Computed values

When PdTe2 (space group P-3m1) (at 3 GPa) is calculated with PBEsol, the electronic density of states near the Fermi level (within about 0.2 eV) is 0.484 states/eV per atom.

We ran LDA on CaBi2 intermetallic (space group Cmcm, #63) (remark: doubtful) and found that its electronic density of states near the Fermi level (within about 0.2 eV) is 0.402 states/eV per atom.

When niobium tungsten oxide (NbWO4) (space group Cmmm, #65) is calculated with PBE, the electronic density of states near the Fermi level (within about 0.2 eV) is 0.496 states/eV per atom.

When SnGe (space group F-43m) is calculated with WC, the electronic density of states near the Fermi level (within about 0.2 eV) is 0.048 states/eV per atom.

When R8 Ge (space group R-3) is calculated with PW91, the electronic density of states near the Fermi level (within about 0.2 eV) is 0.142 states/eV per atom.

When Si5CGe4 (space group R3m, #160) is calculated with r2SCAN, the electronic density of states near the Fermi level (within about 0.2 eV) is 0.053 states/eV per atom.

When FeInPBr (space group P4mm, #99) (on the lattice of InScPBr) is calculated with LDA, the electronic density of states near the Fermi level (within about 0.2 eV) is 1.174 states/eV per atom, the mean magnitude of the group velocity on the Fermi surface is 1.784 10⁵ m/s, the spin polarisation near the Fermi level is -24.21 % and the max. atomic spin moment m_s is 3.040 μB.

When GeGa2Te4 (space group I-4m2, #119) is calculated with PBE, the electronic density of states near the Fermi level (within about 0.2 eV) is 0.591 states/eV per atom.

We ran LAK on SrInBi intermetallic (space group P6_3/mmc, #194) (on the lattice of SrAgBi) and found that its electronic density of states near the Fermi level (within about 0.2 eV) is 0.522 states/eV per atom.

We ran PBE+D3(BJ) on SbVSe4 (space group P-6m2, #187) (-1% biaxial strain in the (0001) plane) and found that its electronic density of states near the Fermi level (within about 0.2 eV) is 0.434 states/eV per atom, its spin polarisation near the Fermi level is -27.42 %, its max. atomic spin moment m_s is 0.947 μB, its E_strain is 2.058 meV/atom and its mean in-plane stress σ_∥ (positive = tensile) is -1.363 GPa.

When AuPdSn2 intermetallic (space group P-3m1, #164) (on the lattice of AuInSn2) is calculated with LAK, the electronic density of states near the Fermi level (within about 0.2 eV) is 0.424 states/eV per atom and the mean magnitude of the group velocity on the Fermi surface is 8.662 10⁵ m/s.

When a sheet of GeSc2Se2Te2 is calculated with rev-vdW-DF2, the electronic density of states near the Fermi level (within about 0.2 eV) is 0.282 states/eV per atom.

When MgGePBi (space group R3m, #160) (at 4 GPa) is calculated with revPBE (remark: doubtful), the electronic density of states near the Fermi level (within about 0.2 eV) is 0.333 states/eV per atom.

We ran PBE on HfVMn intermetallic (space group Imma, #74) (+1% uniaxial strain along [001]) and found that its electronic density of states near the Fermi level (within about 0.2 eV) is 0.656 states/eV per atom, its E_strain is 0.714 meV/atom and its uniaxial normal stress (compression negative) is 1.552 GPa.

We ran TPSS on lead hafnium ruthenium oxide (Pb2HfRuO6) (space group C2/m, #12) and found that its electronic density of states near the Fermi level (within about 0.2 eV) is 0.286 states/eV per atom, its spin polarisation near the Fermi level is -99.11 % and its max. atomic spin moment m_s is 1.369 μB.

When RhAuPb4 intermetallic (space group I422, #97) is calculated with PBEsol, the electronic density of states near the Fermi level (within about 0.2 eV) is 0.512 states/eV per atom.